4H-SiC (P6₃mc), diffusion of the Ga_Si-v_Si complex, path: the lowest for long-range travel within one plane, charge -1 by HSE06 hybrid DFT (remark: a rival form or path lies close; the pair may not be bound; not checked against measurements) -> migration volume (positive if pressure raises the barrier) 11.0 Å³
monoclinic HfO2 (P21/c), Ca migration by the interstitial mechanism, path: the lowest for long-range travel within one plane, charge +2 by r2SCAN meta-GGA (remark: a rival form or path lies close; not checked against measurements) -> migration volume (positive if pressure raises the barrier) 8.8 Å³, slope of the migration barrier with tensile biaxial strain in the (001) plane -75 meV/%, slope of the migration barrier with tensile strain under uniaxial stress along [100] -71 meV/%
ZB GaAs, Al hopping between interstitial positions, path: the lowest for long-range travel, charge +3 by r2SCAN meta-GGA (remark: this method missed its lab check) -> migration volume (positive if pressure raises the barrier) 0.4 Å³, slope of the migration barrier with tensile biaxial strain in the (001) plane -2 meV/%, slope of the migration barrier with tensile strain under uniaxial stress along [110] (minimum over orientations) -5 meV/%, slope of the migration barrier with tensile strain under uniaxial stress along [110] (maximum over orientations) 3 meV/%
monoclinic Ga₂O₃, N hopping between interstitial positions, path: the lowest for long-range travel along one line, charge +3 by HSE06 hybrid DFT (remark: a rival form or path lies close; not checked against measurements) -> migration volume (positive if pressure raises the barrier) -0.1 Å³, slope of the migration barrier with tensile biaxial strain in the (001) plane -46 meV/%, slope of the migration barrier with tensile strain under uniaxial stress along [100] 14 meV/%
diamond cubic Si (Fd3̄m), Li hopping between interstitial positions, path: the lowest for long-range travel, charge +1 by DFT (PBEsol) (remark: the same calculation in r2SCAN missed its lab check) -> migration volume (positive if pressure raises the barrier) 2.7 Å³, slope of the migration barrier with tensile biaxial strain in the (001) plane -19 meV/%, slope of the migration barrier with tensile strain under uniaxial stress along [110] (minimum over orientations) -21 meV/%, slope of the migration barrier with tensile strain under uniaxial stress along [110] (maximum over orientations) 3 meV/%
zinc-blende InP, Mg hopping between interstitial positions, path: the lowest for long-range travel, charge +2 by r2SCAN meta-GGA (remark: this method missed its lab check) -> migration volume (positive if pressure raises the barrier) 2.0 Å³, slope of the migration barrier with tensile biaxial strain in the (001) plane -8 meV/%, slope of the migration barrier with tensile strain under uniaxial stress along [110] (minimum over orientations) -14 meV/%, slope of the migration barrier with tensile strain under uniaxial stress along [110] (maximum over orientations) 7 meV/%
face-centered cubic Rh, diffusion of the Nb_Rh-v_Rh complex, path: the lowest for long-range travel by r2SCAN meta-GGA (remark: a rival form or path lies close; the same calculation in PBEsol missed its lab check) -> migration volume (positive if pressure raises the barrier) 3.0 Å³, slope of the migration barrier with tensile biaxial strain in the (111) plane (minimum over orientations) -101 meV/%, slope of the migration barrier with tensile biaxial strain in the (111) plane (maximum over orientations) -52 meV/%, slope of the migration barrier with tensile strain under uniaxial stress along [100] (minimum over orientations) -132 meV/%, slope of the migration barrier with tensile strain under uniaxial stress along [100] (maximum over orientations) 52 meV/%
monoclinic ZrO₂, Hf hopping between interstitial positions, path: the lowest for long-range travel along one line, charge +4 by HSE06 hybrid DFT (remark: a rival form or path lies close; not checked against measurements) -> migration volume (positive if pressure raises the barrier) 5.4 Å³, slope of the migration barrier with tensile biaxial strain in the (001) plane 83 meV/%, slope of the migration barrier with tensile strain under uniaxial stress along [100] -59 meV/%